Computed values

crystal	system	method	remark	result
amorphous InGaZnO4	Zn atom (bonded to 4 O; 3.89 Å from the defect) at an O vacancy holding one H (charge +1; as H on metal; the missing O was bonded to 2 In, 1 Ga and 1 Zn; nearest metals Ga at 2.0 Å, In at 2.3 Å, Zn at 2.3 Å, In at 2.4 Å and Zn at 3.3 Å)	r²SCAN	such values missed their lab check; a learned potential made the glass; the sign means little, as η is near 1	⁶⁷Zn NQCC (C_Q) -21.9 MHz; η (EFG) 0.90
amorphous In-Ga-Zn-O (In:Ga:Zn = 1:1:2)	Zn atom (bonded to 4 O; 3.78 Å from the defect) at an O vacancy holding one H (charge +1; as H on metal; the missing O was bonded to 1 In, 1 Ga and 2 Zn; nearest metals Zn at 2.0 Å, Zn at 2.0 Å, In at 2.2 Å, Ga at 2.5 Å and Zn at 3.4 Å)	LAK on r²SCAN geometries	such values missed their lab check; a learned potential made the glass	⁶⁷Zn NQCC (C_Q) -20.0 MHz